Formula; Space group; Case; Method; Result
BiSb3Te6; Cm; T = 300 K; r2SCAN+rVV10; "median phonon group velocity (heat-carrying modes, minimum-κ direction) 0.82 km s⁻¹; κ-weighted median phonon lifetime for transport along the least conductive direction 33 ps"
Sr3MnAs3; Pnma; T = 600 K; r2SCAN+rVV10; "median group speed of heat-carrying modes in the direction of best heat conduction 1.5 km s⁻¹; median relaxation time τ of the heat carriers in the direction of maximum thermal conductivity 2.9 ps"
Ca(ClO2)2; Ccce; at 300 K; r2SCAN+rVV10; "median phonon group velocity (heat-carrying modes, minimum-κ direction) 1.8 km s⁻¹; κ-weighted median phonon lifetime for transport along the least conductive direction 14 ps"
SrSiTeO6; P312; T = 600 K; DFT-r2SCAN; "median phonon group velocity (heat-carrying modes, minimum-κ direction) 2.2 km s⁻¹; κ-weighted median phonon lifetime for transport along the least conductive direction 6.0 ps"
AlSe; P63/mmc; at 300 K; r2SCAN+rVV10; "median phonon group velocity (heat-carrying modes, minimum-κ direction) 1.3 km s⁻¹; κ-weighted median phonon lifetime for transport along the least conductive direction 44 ps"
AuF; Pnma; T = 600 K; r2SCAN+rVV10; "median phonon group velocity (heat-carrying modes, minimum-κ direction) 0.75 km s⁻¹; κ-weighted median phonon lifetime for transport along the least conductive direction 4.3 ps"
YOCl; R-3m; at 300 K; r2SCAN+rVV10; "median phonon group velocity (heat-carrying modes, minimum-κ direction) 1.8 km s⁻¹; κ-weighted median phonon lifetime for transport along the least conductive direction 70 ps"
TlCr3S5; C2/m; T = 300 K; DFT-r2SCAN; "median phonon group velocity (heat-carrying modes, minimum-κ direction) 0.94 km s⁻¹; κ-weighted median phonon lifetime for transport along the least conductive direction 4.6 ps"
W3MoSe6S2; P3m1; T = 300 K; r2SCAN+rVV10; "median phonon group velocity (heat-carrying modes, minimum-κ direction) 1.3 km s⁻¹; κ-weighted median phonon lifetime for transport along the least conductive direction 210 ps"
SrCu2O3; Cmmm; T = 300 K; DFT-r2SCAN; "median group speed of heat-carrying modes in the direction of best heat conduction 2.9 km s⁻¹; median relaxation time τ of the heat carriers in the direction of maximum thermal conductivity 4.9 ps"
SrB2S4; P21/c; T = 600 K; DFT-r2SCAN; "median group speed of heat-carrying modes in the direction of best heat conduction 1.9 km s⁻¹; median relaxation time τ of the heat carriers in the direction of maximum thermal conductivity 3.0 ps"
CrPSe3S; C2/m; T = 600 K; r2SCAN+rVV10; "median group speed of heat-carrying modes in the direction of best heat conduction 1.9 km s⁻¹; median relaxation time τ of the heat carriers in the direction of maximum thermal conductivity 12 ps"
NdZnAsO; P4/nmm; at 600 K; DFT-r2SCAN; "median phonon group velocity (heat-carrying modes, minimum-κ direction) 1.9 km s⁻¹; κ-weighted median phonon lifetime for transport along the least conductive direction 18 ps"
tetragonal Ba2YCu3O6; -; T = 600 K; DFT-r2SCAN; "median group speed of heat-carrying modes in the direction of best heat conduction 2.0 km s⁻¹; median relaxation time τ of the heat carriers in the direction of maximum thermal conductivity 1.9 ps"
Gd2NBr3; P-1; T = 600 K; r2SCAN+rVV10; "median phonon group velocity (heat-carrying modes, minimum-κ direction) 1.2 km s⁻¹; κ-weighted median phonon lifetime for transport along the least conductive direction 3.1 ps"
K2Ni3S4; Fddd; T = 300 K; DFT-r2SCAN; "median group speed of heat-carrying modes in the direction of best heat conduction 1.8 km s⁻¹; median relaxation time τ of the heat carriers in the direction of maximum thermal conductivity 4.0 ps"
brannerite-type CdV2O6; -; T = 300 K; DFT-r2SCAN; "median phonon group velocity (heat-carrying modes, minimum-κ direction) 1.9 km s⁻¹; κ-weighted median phonon lifetime for transport along the least conductive direction 3.3 ps"
MnNbO4; C2/m; T = 600 K; r2SCAN+U; "median phonon group velocity (heat-carrying modes, minimum-κ direction) 2.0 km s⁻¹; κ-weighted median phonon lifetime for transport along the least conductive direction 4.5 ps"
YNb3S6; P63/mcm; T = 300 K; DFT-r2SCAN; "median phonon group velocity (heat-carrying modes, minimum-κ direction) 2.2 km s⁻¹; κ-weighted median phonon lifetime for transport along the least conductive direction 24 ps"
Bi2NiO6; Pnnm; at 300 K; r2SCAN+U; "median phonon group velocity (heat-carrying modes, minimum-κ direction) 1.8 km s⁻¹; κ-weighted median phonon lifetime for transport along the least conductive direction 32 ps"
Rb2PoSe4; C2/m; at 300 K; r2SCAN+rVV10; "median group speed of heat-carrying modes in the direction of best heat conduction 1.1 km s⁻¹; median relaxation time τ of the heat carriers in the direction of maximum thermal conductivity 6.2 ps"
LiTaO3; P-1; at 300 K; DFT-r2SCAN; "median group speed of heat-carrying modes in the direction of best heat conduction 2.6 km s⁻¹; median relaxation time τ of the heat carriers in the direction of maximum thermal conductivity 11 ps"
RbMnAs; P4/nmm; T = 300 K; r2SCAN+rVV10; "median group speed of heat-carrying modes in the direction of best heat conduction 1.6 km s⁻¹; median relaxation time τ of the heat carriers in the direction of maximum thermal conductivity 14 ps"
BaNi(PO4)2; P-3; at 300 K; r2SCAN+U; "median group speed of heat-carrying modes in the direction of best heat conduction 2.4 km s⁻¹; median relaxation time τ of the heat carriers in the direction of maximum thermal conductivity 4.4 ps"
LiAg3Ru2O6; C2/m; T = 600 K; DFT-r2SCAN; "median phonon group velocity (heat-carrying modes, minimum-κ direction) 1.7 km s⁻¹; κ-weighted median phonon lifetime for transport along the least conductive direction 5.6 ps"
MnAs2O6; P-31m; at 300 K; r2SCAN+U; "median phonon group velocity (heat-carrying modes, minimum-κ direction) 2.2 km s⁻¹; κ-weighted median phonon lifetime for transport along the least conductive direction 12 ps"
hexagonal ZnIn2S4; P-3m1; T = 300 K; r2SCAN+rVV10; "median phonon group velocity (heat-carrying modes, minimum-κ direction) 1.7 km s⁻¹; κ-weighted median phonon lifetime for transport along the least conductive direction 54 ps"
orthorhombic SiP2; Pnma; T = 600 K; r2SCAN+rVV10; "median phonon group velocity (heat-carrying modes, minimum-κ direction) 1.6 km s⁻¹; κ-weighted median phonon lifetime for transport along the least conductive direction 32 ps"
LiScS2; R-3m; T = 300 K; DFT-r2SCAN; "median group speed of heat-carrying modes in the direction of best heat conduction 2.7 km s⁻¹; median relaxation time τ of the heat carriers in the direction of maximum thermal conductivity 4.1 ps"
Rb2PdSe2; Immm; T = 300 K; r2SCAN+rVV10; "median phonon group velocity (heat-carrying modes, minimum-κ direction) 1.3 km s⁻¹; κ-weighted median phonon lifetime for transport along the least conductive direction 8.5 ps"
YPS4; P-1; T = 600 K; r2SCAN+rVV10; "median group speed of heat-carrying modes in the direction of best heat conduction 2.0 km s⁻¹; median relaxation time τ of the heat carriers in the direction of maximum thermal conductivity 5.3 ps"
MgSiTeO6; P-31c; T = 300 K; DFT-r2SCAN; "median phonon group velocity (heat-carrying modes, minimum-κ direction) 2.6 km s⁻¹; κ-weighted median phonon lifetime for transport along the least conductive direction 18 ps"